DFT results

PBEsol+SOC run on MgMn2O3 (Immm) (remark: not the ground state) finished: DOS near EF (about ±0.4 eV) = 0.279 states/eV per atom, max. atomic spin moment ms = 4.348 Bohr magnetons, highest atom-resolved orbital moment mL in absolute value = 0.001 Bohr magnetons
DFT-LDA run on ordered In0.8Al0.2Bi (I-4, #82) finished: DOS near EF (about ±0.4 eV) = 0.108 states/eV per atom
r2SCAN meta-GGA run on fluorite-type cobalt disilicide finished: DOS near EF (about ±0.4 eV) = 0.299 states/eV per atom, Hill-averaged shear modulus GH = 86.46 GPa, modulus of elasticity (Hill average) = 226.8 GPa, second-order elastic constant C11 = 280.2 GPa, second-order elastic constant C12 = 160.6 GPa, second-order elastic constant C44 = 110.7 GPa; vs observed: Young's modulus 160 GPa, C11 225 GPa (single crystal, 298 K, ultrasonic), C12 138 GPa (single crystal, 298 K, ultrasonic), C44 84 GPa (single crystal, 298 K, ultrasonic)
DFT (PBEsol) run on Pt2Rh2VTi3 (Fmmm, #69) (remark: not the ground state; doubtful) finished: DOS near EF (about ±0.4 eV) = 1.076 states/eV per atom, Hill-averaged shear modulus GH = 88.29 GPa, modulus of elasticity (Hill average) = 234.2 GPa, highest zone-center phonon frequency of the computed cell = 308.9 cm^-1, V2RhPt–Ti2RhPt mixing energy (P4/mmm endmembers as reference) = 16.71 meV per atom, Poisson's ratio νH in the Hill approximation = 0.327